Calculated properties

- tetragonal TaFe<sub>2</sub>C in I4/mmm: DFT (r2SCAN) magnetic anisotropy field μ₀H_K calculated self-consistently with r²SCAN -6.8 T, hardness parameter κ from self-consistent r2SCAN calculations 0.00, self-consistent r2SCAN energy-product limit 0 kJ/m³, magnetic polarization (J = μ_0M) from r2SCAN 1.25 T
- tetragonal Fe<sub>5</sub>OsAl<sub>2</sub> in P-4m2: DFT (r2SCAN) magnetic anisotropy field μ₀H_K calculated self-consistently with r²SCAN 1.3 T, hardness parameter κ from self-consistent r2SCAN calculations 0.66, self-consistent r2SCAN energy-product limit 445 kJ/m³, magnetic polarization (J = μ_0M) from r2SCAN 1.50 T
- trigonal Fe<sub>6</sub>C in P-3m1: DFT (r2SCAN) magnetic anisotropy field μ₀H_K calculated self-consistently with r²SCAN 2.1 T, hardness parameter κ from self-consistent r2SCAN calculations 0.67, self-consistent r2SCAN energy-product limit 1088 kJ/m³, magnetic polarization (J = μ_0M) from r2SCAN 2.34 T
- trigonal MnTe<sub>2</sub> (manganese ditelluride) in P-3m1: DFT (r2SCAN) magnetic anisotropy field μ₀H_K calculated self-consistently with r²SCAN 28.2 T, hardness parameter κ from self-consistent r2SCAN calculations 5.55, self-consistent r2SCAN energy-product limit 42 kJ/m³, magnetic polarization (J = μ_0M) from r2SCAN 0.46 T
- rhombohedral Y<sub>2</sub>Fe<sub>3</sub>Ir in R-3m: DFT (r2SCAN) magnetic anisotropy field μ₀H_K calculated self-consistently with r²SCAN -3.4 T, hardness parameter κ from self-consistent r2SCAN calculations 0.00, self-consistent r2SCAN energy-product limit 0 kJ/m³, magnetic polarization (J = μ_0M) from r2SCAN 0.77 T
- TaFe3 in Cmcm: DFT (r2SCAN) magnetic anisotropy field μ₀H_K calculated self-consistently with r²SCAN 8.0 T, hardness parameter κ from self-consistent r2SCAN calculations 1.77, self-consistent r2SCAN energy-product limit 323 kJ/m³, magnetic polarization (J = μ_0M) from r2SCAN 1.27 T
- hexagonal Fe<sub>6</sub>SiAs<sub>2</sub> in P-62m: DFT (r2SCAN) magnetic anisotropy field μ₀H_K calculated self-consistently with r²SCAN 1.1 T, hardness parameter κ from self-consistent r2SCAN calculations 0.62, self-consistent r2SCAN energy-product limit 410 kJ/m³, magnetic polarization (J = μ_0M) from r2SCAN 1.44 T
- hexagonal Fe<sub>3</sub>Bi in P6<sub>3</sub>/mmc: DFT (r2SCAN) magnetic anisotropy field μ₀H_K calculated self-consistently with r²SCAN 2.3 T, hardness parameter κ from self-consistent r2SCAN calculations 0.88, self-consistent r2SCAN energy-product limit 457 kJ/m³, magnetic polarization (J = μ_0M) from r2SCAN 1.51 T
- rhombohedral HfFe<sub>3</sub> in R-3m: DFT (r2SCAN) magnetic anisotropy field μ₀H_K calculated self-consistently with r²SCAN -1.4 T, hardness parameter κ from self-consistent r2SCAN calculations 0.00, self-consistent r2SCAN energy-product limit 0 kJ/m³, magnetic polarization (J = μ_0M) from r2SCAN 1.27 T
- hexagonal FeCoP in P-62m: DFT (r2SCAN) magnetic anisotropy field μ₀H_K calculated self-consistently with r²SCAN -0.4 T, hardness parameter κ from self-consistent r2SCAN calculations 0.00, self-consistent r2SCAN energy-product limit 0 kJ/m³, magnetic polarization (J = μ_0M) from r2SCAN 0.80 T
- C14 HfFe<sub>2</sub>: DFT (r2SCAN) magnetic anisotropy field μ₀H_K calculated self-consistently with r²SCAN -1.3 T, hardness parameter κ from self-consistent r2SCAN calculations 0.00, self-consistent r2SCAN energy-product limit 0 kJ/m³, magnetic polarization (J = μ_0M) from r2SCAN 0.98 T
- tetragonal Fe<sub>2</sub>OsAl in P4/nmm: DFT (r2SCAN) magnetic anisotropy field μ₀H_K calculated self-consistently with r²SCAN -32.2 T, hardness parameter κ from self-consistent r2SCAN calculations 0.00, self-consistent r2SCAN energy-product limit 0 kJ/m³, magnetic polarization (J = μ_0M) from r2SCAN 1.17 T